Q: What does LDA give for HfO2:Sc (Pca2₁, 6.25% cation-site substitution, 1.56% of O sites vacant for charge balance) ((111) film at -3% biaxial strain, one quasi-random Hf30Sc2O63 cell, single domain, axis 1 the long one and 3 along the polarization as counted from fluorite) (remark: not checked against measurements)?
A: The effective piezoelectric coefficient d33,f of a clamped film along the film normal is -2.62 pm/V.

Q: What does r2SCAN give for an O atom (bonded to 2 In, 1 Ga and 1 Zn; 2.57 Å from the defect) at interstitial H (charge -1; as H on metal; nearest metals Zn at 1.6 Å, Ga at 1.8 Å, In at 3.0 Å, Zn at 3.5 Å and In at 3.5 Å) in a-InGaZnO (In:Ga:Zn = 2:1:2) (remark: such values missed their lab check; a learned potential made the glass; usually not the lowest form at this charge; includes a lasting rearrangement of the glass)?
A: The ¹⁷O quadrupolar coupling constant C_Q is 2.72 MHz and the ηQ is 0.83.

Q: What does r²SCAN-D4//ωB97X-D3(BJ) give for the gas-phase dissociative electron attachment e⁻ + HfCp2(OMe) → HfCp(OMe)⁻ + Cp (remark: not checked against measurements)?
A: The thermodynamic threshold (T = 0 K) is 4.03 eV.

Task: estimate the transition-state theory on HSE06-D3(BJ)//r²SCAN+rVV10 result for the reaction [CH3O3S]* + HfCl4 → Cl* + [CH3O3S]HfCl3 at a full inhibitor layer of methanesulfonic acid (bound by MeSO3H + NH2* → CH3SO3* + NH3; 3.4 per nm²), less one molecule per cell, on NH2/NH-terminated amorphous Si3N4 (4.3 NH2/nm², 4.3 NH/nm²) (1.16 nm² cell, gas at 10 Pa) (remark: not checked against measurements; its edge-sharing tetrahedra may be unusually reactive; one patch of a glass that a learned potential made; the slab has a lower form; with estimated vibrations).
Answer: log10 of the rate constant from the adsorbed state in s⁻¹ at 250 °C -5.8

Q: What does PBEsol on r²SCAN geometries give for interstitial H at the intrinsic stacking fault on (111) in Rh (Fm-3m) (remark: not checked against measurements)?
A: The segregation energy for the most stable site in the planar fault, with negative values meaning binding is 0.030 eV.

Task: estimate the optB86b-vdW on r²SCAN geometries result for vacancy-mediated Zn diffusion in ruthenium aluminide (Pm-3m) (on Ru's site, paired with a vacancy of Ru) (remark: the same calculation in r2SCAN missed its lab check; an upper bound).
Answer: Ea for diffusion at constant cv 2.10 eV

Q: What does PBEsol give for the Ru monomer on Mo(110) with a quarter of the first-layer atoms replaced by W (remark: the same calculation in r2SCAN+rVV10 missed its lab check on metal adatoms; the added element's arrangement is assumed)?
A: The atomic adsorption energy with respect to the isolated atom (negative means binding) is -7.353 eV.

Task: estimate the r²SCAN+rVV10 on r²SCAN geometries result for one impact of a neutral 35 eV Ar atom on Si(100)-(2×1), with one Cl on each dimer atom (incident along the normal, aimed at a point 0.1 Å from the highest Si atom, on a line that passes 0.75 Å from Cl 1.9 Å above the top and 0.10 Å from Si at the top, slab at 0 K, at the moment of the greatest force on the projectile) (remark: not checked against measurements; one trajectory, not a mean).
Answer: PE vs. resting slab + distant projectile 14.20 eV

Q: What does transition-state theory on r²SCAN+rVV10 (no better than guessing on published processes) give for the initial uptake of HfCl4 after the inhibitor trimethoxy(phenyl)silane (100 Pa; a layer with a one-molecule gap in each cell wherever it stays) on bare W(110) versus amorphous SiO2 with 4.1 OH per nm² (precursor at 10 Pa) (remark: this method missed its lab check on sticking probabilities; first steps on ideal surfaces, not a film's selectivity; one patch of a glass that a learned potential made; the slab has a lower form; this approach missed its lab check on selectivity; uptake on W(110) may be too high)?
A: The log10[uptake rate on W(110) / uptake rate on SiO2] at 150 °C is 0.0, the log10[uptake rate on W(110) / uptake rate on SiO2] at 250 °C is 0.0 and the log10[uptake rate on W(110) / uptake rate on SiO2] at 350 °C is 0.0.

Q: What does PBEsol give for a 2-atom Ir cluster on bare IrO2(110) (lowest form found, unreacted with the surface) (remark: the same calculation in r2SCAN+rVV10 missed its lab check; the thin slab distorts)?
A: The E_form per atom (vs. bulk metal) is 2.49 eV and the binding energy per atom relative to free atoms (positive = bound) is 5.89 eV.

Task: estimate the r²SCAN+rVV10 result for an inhibitor layer of pyridine (bound by pyridine → C5H4N* + ½ H2) on bare copper(111) (1.48 nm² cell) (remark: this method missed its lab check on layers' densities and losses; the full layer is unfavourable at 200 °C and 100 Pa).
Answer: θ_sat, until sites run out or further molecules gain over 0.5 eV less than the first 4.7 molecules per nm²

Task: estimate the r²SCAN+rVV10//rev-vdW-DF2 result for an adlayer of atomic C on Al-terminated θ-CuAl2(001) (1.46 nm² cell) (remark: not checked against measurements).
Answer: mean reaction energy per adsorbate for forming the adlayer from CH4(g) and H2(g), at 0.7 nm⁻² 2.20 eV

Task: estimate the ωB97M-V without VV10//ωB97X-D3(BJ) result for gaseous HCOCl (name: formyl chloride) (remark: not checked against measurements).
Answer: static electronic polarizability (αxx + αyy + αzz)/3 4.75 Å3

Task: estimate the r2SCAN result for an O atom (bonded to 4 In; 3.10 Å from the defect) at an O vacancy (charge +2; the missing O was bonded to 2 In and 1 Zn; nearest metals Zn at 2.1 Å, In at 2.4 Å, In at 2.4 Å, Zn at 3.0 Å and In at 3.3 Å) in a-InGaZnO (In:Ga:Zn = 5:1:6) (remark: not checked against measurements; a learned potential made the glass; includes a lasting rearrangement of the glass; without the cell's charged background, about 0.2 eV higher per unit of positive charge; with the core hole its sign may differ).
Answer: initial-state O 1s core-level binding energy shift relative to the O average in the defect-free film 0.19 eV and O 1s binding energy shift without final-state effects, relative to the same atom in the absence of the defect 0.07 eV

Task: estimate the r²SCAN+rVV10 result for regular silicon-oxygen bond near the interface of amorphous HfO2 on amorphous SiO2 (1.3 Å into the amorphous SiO2 from interface 1, total charge 0, reaction: Si-O + a free H atom → Si• + H-O) (remark: one path at one site in one model; the bonds that change differ from those named; the path may cross electronic states; an end point may not be fully relaxed; more than one step, with one saddle converged; not checked against measurements).
Answer: forward activation energy 1.95 eV

Q: What does ωB97X-D3(BJ) give for the transition state of the gas-phase reaction HfCpCl3 + cyclo[OSiH2OSiH2OSiH2OSiH2] → Hf(OSiH2OSiH2OSiH2OSiH2(cyclo[CHCHCHCHCH]))Cl3 (singlet path; second reactant: a molecular model of a siloxane ring of four Si; surface modeled: silica) (remark: another of the model's groups binds in the highest saddle, which may lie too low)?
A: The absolute value of the imaginary frequency is 222 cm^-1, the Hf···O separation in the additional bonding contact between the reactants is 2.28 Å, the order of the additional hafnium-oxygen bond between the two reacting species from Mayer analysis is 0.33 and the net Hirshfeld charge on the first reactant moiety is 0.09 e.

Q: What does r²SCAN ΔSCF on r²SCAN+rVV10 geometries give for a Cl atom (in Cl4Ta; bonded to Ta, and to Ti of the surface; Cl-Ta 2.43 Å, Cl-surface Ti 2.43 Å; one of 2 alike) of reacted TaCl5 (split into Cl4Ta (on Si and Ti) and Cl (on Ti)) on bare C54-TiSi2(001) (coverage 0.64 per nm²) (remark: its lab check passed, but had no case like this; the thin slab distorts; the surface is metastable, as it has a lower form; other products may be lower)?
A: The chlorine 2p3/2 electron binding energy below the Fermi level after calibration against a single experimental peak is 199.40 eV.

Q: What does CCSD(T)//ωB97X-D3(BJ) give for the gas-phase dissociative ionization e⁻ + dmp → (CH3)2NCH2CH2CH⁺ (rearranged) + H + 2 e⁻ (parent molecule: 3-dimethylaminopropyl radical) (remark: not checked against measurements)?
A: The thermodynamic threshold (T = 0 K) is 9.12 eV.

Q: What does HSE06 on r²SCAN+rVV10 geometries give for Al,Ta-codoped polar orthorhombic HfO2 (Pca2₁) with 3.12% Al and 3.12% Ta on the cation sites (stress-free, one quasi-random Hf30AlTaO64 cell) (remark: not checked against measurements)?
A: The theoretical energy gap (counting any defect levels) is 5.30 eV.

Task: estimate the ωB97M-V//ωB97X-D3(BJ) result for the gas-phase dissociation SnMe3(dmae)⁺ → SnMe3⁺ + dmae (dmae: 2-dimethylaminoethoxo) (remark: not checked against measurements).
Answer: dissociation energy (T = 0 K) 2.73 eV

Q: What does r²SCAN+rVV10 give for H2S adsorbed on a free monolayer of h-BN (coverage 0.74 per nm², intact)?
A: The net QTAIM charge of the adsorbate is 0.00 e and the adsorption-induced change in vacuum level, ΔE_vac is -0.09 eV.

Q: What does RPBE//rev-vdW-DF2 give for the reaction SiH2F* → SiHF* + H* on Co/Si-terminated CoSi(100) (remark: not checked against measurements)?
A: The reaction energy for separately adsorbed reactants and products is 0.27 eV.

Task: estimate the HSE06 on r²SCAN geometries result for a Ga atom (bonded to 5 O at 1.93 to 1.99 Å) in a-InGaZnO (In:Ga:Zn = 1:1:2) (defect-free, quenched sample 6) (remark: such values missed their lab check; a learned potential made the glass).
Answer: ⁷¹Ga C_Q 11.6 MHz

Task: estimate the PBEsol result for monoclinic (P21/c) ZrO2 with La on 3.12% of the cation sites and Cl on 1.56% of the anion sites (stress-free, one quasi-random Zr31LaO63Cl cell) (remark: not checked against measurements).
Answer: direction-averaged optical permittivity 5.35

Q: What does ωB97M-V//ωB97X-D3(BJ) give for the gas-phase silylation RuCl2(CO)3 + Si2H6 → Ru(SiH3)Cl(CO)3 + SiH3Cl?
A: The Eckart transmission coefficient for the highest-energy transition state at 100 °C is 1, the Eckart transmission coefficient for the highest-energy transition state at 200 °C is 1, the Eckart transmission coefficient for the highest-energy transition state at 300 °C is 1 and the Eckart transmission coefficient for the highest-energy transition state at 400 °C is 1.

Q: What does r²SCAN+rVV10 give for single palladium adatom on a suspended pristine graphene membrane (at the transition state for passing through)?
A: The out-of-plane distance from the centre plane of the sheet is 0.74 Å, the Bader effective charge of Pd, positive for electron loss is 0.44 e, the Hirshfeld magnetic moment of Pd is 0.02 μ_B, the net magnetic moment (spin) is 0 μ_B, the shortest palladium–carbon distance is 1.90 Å and the sheet deformation energy is 13.75 eV.

Task: estimate the r²SCAN on PBEsol geometries result for a random distribution of silicon vacancies in trimolybdenum silicide (Pm-3n) (3.1 per 100 lattice sites, or 12% of the Si sites).
Answer: approximate Si share of the projected DOS at the Fermi level 2 % and approximate Mo share of the projected DOS at the Fermi level 98 %

Q: What does r²SCAN+rVV10 give for atomic N adsorbed on bare rutile TiO2(110) (coverage 0.87 per nm²) (remark: at best metastable, as a reacted form is lower in r2SCAN+rVV10)?
A: The net QTAIM charge of the adsorbate is -0.32 e, the adsorption-induced change in vacuum level, ΔE_vac is 0.02 eV and the absolute net spin population of the adsorbate from Hirshfeld analysis is 0.61 μ_B.

Q: What does PBEsol give for rutile TiO2 ((100) film strained 50% of the way to the lattice of MoO2, space group C2, the ideal rutile cell's axes) (remark: the same calculation in r2SCAN+rVV10 missed its lab check; its symmetry isn't settled; r2SCAN+rVV10 missed a lab check of how strain shifts anatase's soft mode; undoped rutile TiO2 comes out much too soft)?
A: The a-axis soft-mode frequency is 118 cm^-1, the b-axis soft-mode frequency is 107 cm^-1, the frequency of the soft mode polarized along c is 129 cm^-1, the ratio of the soft-mode dielectric strength to the ionic permittivity along a is 0.15, the relative contribution of the soft mode to the lattice dielectric constant along b is 0.25 and the ratio of the soft-mode dielectric strength to the ionic permittivity along c is 0.99.

Task: estimate the r²SCAN+rVV10 result for one N2 molecule in amorphous Si2N2O network (at one cell's lowest site, centred 3.21 Å from the nearest atom of the undisturbed glass, closest contact N to O 3.08 Å) (remark: not checked against measurements; a learned potential made the glass; for the intact gas, which may also react with the glass).
Answer: solution energy (relative to the free gas, negative if bound) -0.34 eV and solution-energy zero-point correction ΔE_ZPE 0.03 eV

Task: estimate the r²SCAN+rVV10 result for the reaction 1/2 O2(g) → O(surface) on initially bare Al(100), after adsorbing 6.3 O per nm² (1.27 nm² cell) (remark: this method missed its lab check; a rebuilt layer, which a real surface needn't reach).
Answer: average ΔE of reaction over the coverage range from zero to the present coverage -4.81 eV and average reaction energy from 3.1 per nm² to this coverage -4.96 eV

Q: What does PBEsol give for silicon dioxide (P3121) (α-quartz structure, in tension along [0001], other stresses relaxed) (remark: past the first instability in r2SCAN)?
A: The true tensile stress σ at ε = 47.5% is 70.5 GPa, the true tensile stress σ at ε = 48.8% is 66.5 GPa, the true tensile stress σ at ε = 50% is 63.5 GPa, the true tensile stress σ at ε = 51.2% is 61.3 GPa and the true tensile stress σ at ε = 52.5% is 57.8 GPa.